We ran PBE0-D3(BJ) on the gas-phase reaction Zn(OMe)2 + NH3 → Zn(NH2)(OMe) + MeOH and found that its magnitude of the imaginary vibrational frequency at the first-order saddle point is 1086 cm-1, its N-H distance of the breaking bond at the TS is 1.301 Å, its Zn-O distance of the breaking bond at the TS is 2.029 Å, its interatomic distance between oxygen and hydrogen in the transition state, for the bond that forms is 1.207 Å and its interatomic distance between zinc and nitrogen in the transition state, for the bond that forms is 1.945 Å. When a surface O atom (bonded to Si; accepting an H bond from N, accepting an H bond from O; 0.5 Å below the adsorbate-free surface's top heavy atom) beside reacted Hf(NEtMe)4 (turned into C12H34HfN4 (with H2 from the slab, on O)) on α-cristobalite SiO2(101) with 4.9 single silanols per nm² (coverage 0.61 per nm²) is calculated with r2SCAN ΔSCF on r2SCAN+rVV10 geometries (remark: its lab check passed, but had no case like this; other products may be lower), the O 1s binding energy (referenced to the vacuum level of the adsorbate-free surface, calibrated to one measured line) is 535.17 eV, the XPS chemical shift of O 1s from the substrate component is -2.80 eV, the initial-state contribution to the O 1s core-level shift relative to the substrate peak is -2.11 eV and the screening component of the substrate-referenced oxygen 1s binding-energy shift is -0.69 eV. When the BH$_2$OH/Mo(321) adsorption system is calculated with rev-vdW-DF2, the smallest bond length between B of the adsorbate and Mo of the surface is 2.40 Å, the smallest bond length between H of the adsorbate and Mo of the surface is 1.92 Å, the smallest bond length between O of the adsorbate and Mo of the surface is 2.39 Å, the B–H bond length in the adsorbate is 1.31 Å, the B–O bond length in the adsorbate is 1.54 Å and the O–H bond length in the adsorbate is 0.98 Å. When a single Mo adatom at an A step (with a square microfacet) of Cu(111) is calculated with transition-state theory on PBEsol with r2SCAN+rVV10's prefactor (remark: the same calculation in r2SCAN+rVV10 missed its lab check on barriers; the adatom is metastable, as it's lower once it enters or rearranges the surface), the hopping rate per path along the step edge, at its foot, at 25 °C is 7.1e+06 s⁻¹, the hopping rate per path along the step edge, at its foot, at 100 °C is 9.2e+07 s⁻¹, the hopping rate per path along the step edge, at its foot, at 250 °C is 1.7e+09 s⁻¹ and the hopping rate per path along the step edge, at its foot, at 400 °C is 8.7e+09 s⁻¹.